Q: What does DFT-HSE06 give for V_O defect in the interface region of a-HfO₂ on a-InGa₃Zn₂O₈ (6.3 Å into the amorphous InGa3Zn2O8 from interface 2, at a site bonded to 3 Ga + 1 Zn) (remark: one site in one model; this method missed its lab check)?
A: The a_iso (69Ga, atom with the most spin, q = +1) is 1271.0 MHz.